ordered Zr₀.₅Ti₀.₅C (space group R3̄m, No. 166) by DFT-PBEsol -> density of states within about 0.2 eV of the Fermi level 0.155 states/eV per atom, mean Fermi velocity 5.370 10⁵ m/s
ordered Sc₀.₅Al₀.₅N (space group Imma, No. 74) by DFT-PBE (remark: doubtful: it includes the strain energy of another functional's geometry) -> energy relative to the P4/mmm order -52.78 meV/atom